compound, space group, functional, formation energy per atom [eV/atom]
hexagonal Zr2Ti2Cu3, "P6/mmm, No. 191", DFT-PBEsol, -0.14
trigonal RhTeI, "P3m1, No. 156", rev-vdW-DF2, -0.30
pyrochlore Lu2Ge2O7, -, DFT-HSE06, -2.68
orthorhombic Zr4Zn3Ga11, "Pmmm, No. 47", DFT-PBE, -0.41
CsCr5Se8, Immm, DFT-r2SCAN, -0.94
hexagonal Ir9In5B4, "P-62m, No. 189", DFT-PBE, -0.22
monoclinic K2CoFeO4, "Pc, No. 7", r2SCAN+U, -1.60
danburite (CaSi2B2O8), -, DFT-r2SCAN, -2.99
orthorhombic LiMg2AlS4, "Pmn21, No. 31", r2SCANh, -1.59
LiAsF4, C2, DFT-r2SCAN, -2.51
Li3SbO4, P2/c, r2SCAN+rVV10, -2.07
IrB, Pm-3m, DFT-PBE, 0.15
monoclinic CsFeSiO4, "Cc, No. 9", DFT-r2SCAN, -2.38
LuSF, Cmcm, DFT-PBE, -2.89
Mn2FeIrAs2, P-4m2, DFT-r2SCAN, -0.26
Lu5Mn6C9, I-43m, DFT-r2SCAN, -0.31